DFT results

Ba3Ni2Sb4 in C2/m by r2SCAN+rVV10 -> occupation n_5p per Ba atom 6.0, DOS-weighted average of E − EF over occupied Ba 5p states -13.77 eV, occupation n_3d per Ni atom 9.0, DOS-weighted average of E − EF over occupied Ni 3d states -1.66 eV, occupation n_5s per Sb atom 1.7, DOS-weighted average of E − EF over occupied Sb 5s states -9.23 eV
Sr2Zn3Al4Si (strontium zinc aluminum silicide) in No. 115 by r2SCAN -> occupation n_3d per Zn atom 9.9, DOS-weighted average of E − EF over occupied Zn 3d states -7.56 eV, occupation n_3p per Al atom 2.8, DOS-weighted average of E − EF over occupied Al 3p states -2.76 eV, occupation n_3p per Si atom 3.2, DOS-weighted average of E − EF over occupied Si 3p states -3.50 eV
C8H6F3N5O2 in No. 2 by r2SCAN+rVV10 -> occupation n_2p per C atom 2.4, barycentre of the filled part of the C 2p band referenced to the valence band edge Ev -5.19 eV, occupation n_1s per H atom 0.6, barycentre of the filled part of the H 1s band referenced to the valence band edge Ev -6.27 eV, occupation n_2p per O atom 4.7, barycentre of the filled part of the O 2p band referenced to the valence band edge Ev -2.45 eV
intermetallic Ti2CrRu in No. 123 by r2SCAN -> occupation n_3d per Ti atom 2.8, DOS-weighted average of E − EF over occupied Ti 3d states -1.92 eV, occupation n_3d per Cr atom 5.1, DOS-weighted average of E − EF over occupied Cr 3d states -1.64 eV, occupation n_4d per Ru atom 7.4, DOS-weighted average of E − EF over occupied Ru 4d states -2.74 eV
NdCo2As2 in I4/mmm by r2SCAN -> occupation n_4p per As atom 3.7, DOS-weighted average of E − EF over occupied As 4p states -4.65 eV
C28H26N4O4 in P-1 by r2SCAN+rVV10 -> occupation n_2p per C atom 2.8, barycentre of the filled part of the C 2p band referenced to the valence band edge Ev -4.54 eV, occupation n_1s per H atom 0.7, barycentre of the filled part of the H 1s band referenced to the valence band edge Ev -5.46 eV, occupation n_2p per O atom 4.7, barycentre of the filled part of the O 2p band referenced to the valence band edge Ev -3.46 eV
ScCo3Ge2 (scandium cobalt germanide) in No. 191 by r2SCAN -> occupation n_4p per Ge atom 3.1, DOS-weighted average of E − EF over occupied Ge 4p states -4.34 eV
CuAl2S4 (copper aluminum sulfide) in No. 121 by r2SCAN -> occupation n_3d per Cu atom 9.5, DOS-weighted average of E − EF over occupied Cu 3d states -2.11 eV, occupation n_3p per Al atom 1.6, occupation n_3p per S atom 4.7, DOS-weighted average of E − EF over occupied S 3p states -2.88 eV
SrEuH2I2 in P4mm by r2SCAN+rVV10 -> occupation n_5d per Eu atom 1.4, occupation n_4f per Eu atom 7.0, barycentre of the filled part of the Eu 4f band referenced to the valence band edge Ev -0.07 eV, occupation n_1s per H atom 1.4, barycentre of the filled part of the H 1s band referenced to the valence band edge Ev -4.03 eV, occupation n_5p per I atom 5.5
BeIBr in No. 46 by r2SCAN+rVV10 -> occupation n_5p per I atom 5.1, barycentre of the filled part of the I 5p band referenced to the valence band edge Ev -1.32 eV, occupation n_4p per Br atom 5.2, barycentre of the filled part of the Br 4p band referenced to the valence band edge Ev -2.46 eV
intermetallic HfRhIrAl in No. 119 by r2SCAN -> occupation n_5d per Hf atom 2.9, DOS-weighted average of E − EF over occupied Hf 5d states -3.72 eV, occupation n_4d per Rh atom 8.3, DOS-weighted average of E − EF over occupied Rh 4d states -3.26 eV, occupation n_5d per Ir atom 8.0, DOS-weighted average of E − EF over occupied Ir 5d states -3.51 eV
intermetallic Ba3Pd7Ag2 in No. 166 by r2SCAN -> occupation n_5p per Ba atom 6.0, DOS-weighted average of E − EF over occupied Ba 5p states -13.63 eV, occupation n_4d per Pd atom 9.5, DOS-weighted average of E − EF over occupied Pd 4d states -2.39 eV, occupation n_4d per Ag atom 9.9, DOS-weighted average of E − EF over occupied Ag 4d states -4.78 eV
Cs2RbInCl6 (cesium rubidium indium chloride) in No. 59 by r2SCAN+rVV10 -> occupation n_5p per In atom 1.4, occupation n_3p per Cl atom 5.6, barycentre of the filled part of the Cl 3p band referenced to the valence band edge Ev -0.90 eV
Na2SeS in No. 187 by r2SCAN -> occupation n_4p per Se atom 4.8, barycentre of the filled part of the Se 4p band referenced to the valence band edge Ev -2.18 eV, occupation n_3p per S atom 4.8, barycentre of the filled part of the S 3p band referenced to the valence band edge Ev -2.63 eV
Dion–Jacobson layered perovskite Nb2BiRbO7 by r2SCAN -> occupation n_4d per Nb atom 2.6, barycentre of the filled part of the Nb 4d band referenced to the valence band edge Ev -3.42 eV, occupation n_2p per O atom 4.9, barycentre of the filled part of the O 2p band referenced to the valence band edge Ev -2.16 eV
RuSbAs in No. 14 by r2SCAN -> occupation n_4d per Ru atom 7.5, barycentre of the filled part of the Ru 4d band referenced to the valence band edge Ev -2.27 eV, occupation n_5s per Sb atom 1.6, barycentre of the filled part of the Sb 5s band referenced to the valence band edge Ev -9.18 eV, occupation n_5p per Sb atom 3.0, barycentre of the filled part of the Sb 5p band referenced to the valence band edge Ev -3.20 eV